Simulation summary

Compound  Symmetry  Theory  Mean distance from the Zr site to its 4 nearest neighbours [Å]
BaSrZrS4  P2_1/m, #11  HSE06  2.385